First-principles data

| compound | symmetry | system | theory | remark | result |
|---|---|---|---|---|---|
| monoclinic hafnium dioxide | P21/c | Ni_Hf, charge -1, spin 1/2, about C1 symmetry, nucleus: O with 1 Ni at 1.86 Å and 2 Hf at 2.06 to 2.11 Å, 1.86 Å from the atom with the most spin | r²SCAN on HSE06 geometries | the ground state is unsure | quadrupolar coupling constant χ of oxygen-17 -6.01 MHz; spin-up minus spin-down electron count in the atom's Voronoi cell -0.039 electrons |
| InGaZnO4 (amorphous, low density, 5.53 g/cm³) | - | O atom (bonded to 1 In, 1 Ga and 2 Zn at 1.83 to 2.61 Å), non-defective cell, melt-quench realization 7 | r²SCAN with semicore states | such values missed their lab check; a learned potential made the glass | electric quadrupole coupling constant C_Q of the O-17 nucleus 2.85 MHz |
| surface reaction CN(ad) → C(ad) + N(ad) on Mo(110) with coadsorbed oxygen at 10.7 atoms/nm² | - | slab cell with a surface area of 1.12 nm² | r²SCAN+rVV10//rev-vdW-DF2 | the same calculation in rev-vdW-DF2 missed its lab check on clean surfaces' barriers; the layer rearranges into a higher form than its reference, and a lower one may exist; the layer has a lower arrangement that the search missed; the barrier may be far too high, as the path may not begin at the reactant's lowest pose; the surface itself rearranges | reverse activation barrier from the separately adsorbed products 2.59 eV |
| dehydrated a-SiO2 (strained, exposed Si sites, 1.4 free OH nm⁻²) | - | C atom (in C4H13N2Si; bonded to 3 H and N; one of 4 alike) of reacted SiH(NMe2)3 (split into C4H13N2Si (on O) and C2H6N (on Si)), coverage 0.69 × 10¹⁴ cm⁻² | r²SCAN ΔSCF on r²SCAN+rVV10 geometries | not checked against measurements; one small patch, and a learned potential made the glass; the surface is metastable, as it has a lower form; other products may be lower | C 1s core-level shift relative to C bonded to 3 H and N in gas-phase SiH(NMe2)3 0.13 eV; initial-state component of the C 1s chemical shift with respect to C with one N and 3 H neighbours in tris(dimethylamino)silane vapour 0.77 eV; final-state (screening) part of the C 1s shift (relative to C bonded to 3 H and N in gaseous SiH(NMe2)3) -0.64 eV |